Compound & System & Functional & Remark & Stable charge state q at EF = EV (4H-SiC) [e] & q at EF = E_CBM (4H-SiC) [e] \\
\hline
a C vacancy near the interface of SiO2 on 4H-SiC(11-20) & 3.8 Å into the 4H-SiC from interface 2, at a site bonded to 4 Si & HISS & one site in one model; shallow levels aren't counted; includes a wider rearrangement of the stack; the carrier is trapped on other atoms nearby & 2 & -2 \\